When Ba4PoI4(110) surface (C2/m) (9.2-Å-thick slab) is calculated with HSE06, the ionization potential is 2.64 eV. When intermetallic IrCo2Pt(100) surface (P4/nmm) (7.4-Å-thick slab) is calculated with PBEsol+DMFT, the largest screened d-shell local moment in the paramagnetic phase is 1.410 μB, the largest instantaneous d-electron local moment is 1.824 μB and the effective mass enhancement is 2.223. We ran MACE-MPA-0 (machine-learned potential) on BAl4PAs4 (Cm) and found that its volume is 21.1 Å³/atom. We ran rVV10 on a sheet of Zr3Se4Te2 (C2/m) (2-layer-thick film) and found that its E_vac − E_F is 5.17 eV. When the (110) surface of Sc5PdNi4 (P4/mmm) (4.5 Å film) is calculated with PBEsol, the surface energy γ is 1.34 J/m². When a copper atom occupying a titanium lattice site (15-fold site) in Ti5Ge3 (titanium germanide) (P63/mcm) (1 of 20 replaced) is calculated with vdW-DF3-opt1, the near-Fermi-level density of states (DOS, window half-width ≈ 0.4 eV) is 0.746 states/eV per atom. We ran SevenNet-l3i5 (machine-learned potential) on Ga substituting for Sn (4-fold site) in Pt2AgSn4 (R-3m) (1 in 16) and found that its ΔE_sub is -0.13 eV. When Y2Fe3Si (P63/mmc) is calculated with PET-OMat-S (machine-learned potential), the volume is 15.8 Å³/atom.